DFT results

Na$_{3}$AlF$_{6}$ (trisodium hexafluoroaluminate) (Immm) / r2SCAN with spin–orbit coupling / valence-band spin splitting: 0.00 meV / α (VB spin splitting): 0.00 eV Å / spin splitting Δ$_{CB}$: 0.00 meV / conduction-band spin-splitting constant α: 0.00 eV Å
LaI$_{2}$F (R3m) / r2SCAN with spin–orbit coupling / valence-band spin splitting: 0.00 meV / spin splitting Δ$_{CB}$: 0.00 meV
NaNbN$_{2}$ (R$\bar{3}$m) / r2SCAN with spin–orbit coupling / valence-band spin splitting: 0.00 meV / α (VB spin splitting): 0.00 eV Å / spin splitting Δ$_{CB}$: 0.00 meV / conduction-band spin-splitting constant α: 0.00 eV Å
K$_{2}$Tl$_{3}$GaBr$_{6}$ (C2/m) / r2SCAN with spin–orbit coupling / valence-band spin splitting: 0.00 meV / α (VB spin splitting): 0.00 eV Å / spin splitting Δ$_{CB}$: 0.00 meV / conduction-band spin-splitting constant α: 0.00 eV Å
Cs3Hg2Br5Cl2 (I4/mmm) / r2SCAN with spin–orbit coupling / valence-band spin splitting: 0.00 meV / α (VB spin splitting): 0.00 eV Å / spin splitting Δ$_{CB}$: 0.00 meV / conduction-band spin-splitting constant α: 0.00 eV Å
C$_{8}$H$_{13}$NO$_{3}$ (P$\bar{1}$) / r2SCAN with spin–orbit coupling / valence-band spin splitting: 0.00 meV / α (VB spin splitting): 0.00 eV Å / spin splitting Δ$_{CB}$: 0.00 meV / conduction-band spin-splitting constant α: 0.00 eV Å
CdSb$_{2}$ (P4$_{3}$2$_{1}$2) / r2SCAN with spin–orbit coupling / valence-band spin splitting: 19 meV / spin splitting Δ$_{CB}$: 0.00 meV
C$_{12}$H$_{10}$Cl$_{2}$HgN$_{4}$ (P$\bar{1}$) / r2SCAN with spin–orbit coupling / valence-band spin splitting: 0.00 meV / α (VB spin splitting): 0.00 eV Å / spin splitting Δ$_{CB}$: 0.00 meV / conduction-band spin-splitting constant α: 0.00 eV Å
SrInAlS$_{4}$ (Cmcm) / r2SCAN with spin–orbit coupling / valence-band spin splitting: 0.00 meV / α (VB spin splitting): 0.00 eV Å / spin splitting Δ$_{CB}$: 0.00 meV / conduction-band spin-splitting constant α: 0.00 eV Å
Na$_{2}$BePH (P2$_{1}$/m) / r2SCAN with spin–orbit coupling / valence-band spin splitting: 0.00 meV / α (VB spin splitting): 0.00 eV Å / spin splitting Δ$_{CB}$: 0.00 meV / conduction-band spin-splitting constant α: 0.00 eV Å
Zr(NH$_{3}$)F$_{4}$ (P$\bar{1}$) / r2SCAN with spin–orbit coupling / valence-band spin splitting: 0.00 meV / α (VB spin splitting): 0.00 eV Å / spin splitting Δ$_{CB}$: 0.00 meV / conduction-band spin-splitting constant α: 0.00 eV Å
Ti(HPO$_{4}$)$_{2}$·H$_{2}$O (P2$_{1}$/c) / r2SCAN with spin–orbit coupling / valence-band spin splitting: 0.00 meV / α (VB spin splitting): 0.00 eV Å / spin splitting Δ$_{CB}$: 0.00 meV / conduction-band spin-splitting constant α: 0.00 eV Å